DFT results

Q: What does r2SCAN ΔSCF on r2SCAN+rVV10 geometries give for a Hf atom (in C6H16HfN2; bonded to 2 N, and to 3 O of the surface) of the adsorbed product of the step O-H* + O-Hf(NEtMe)3* → (O)2Hf(NEtMe)2* + HNEtMe (earlier: Hf(NEtMe)4 binds at O-H and loses NEtMe as HNEtMe) on amorphous HfO2 surface at a coverage of 6.7 OH per nm² (surface coverage 0.84 nm⁻²) (remark: its lab check passed, but had no case like this; one small patch, and a learned potential made the glass; its calibration, in a metal, may not carry over; the product may have lower forms; less sure for a transition metal in a compound)?
A: The Hf 4f7/2 core-level binding energy (CLBE, from the surface's pre-adsorption vacuum level, aligned to one measured peak) is 20.18 eV.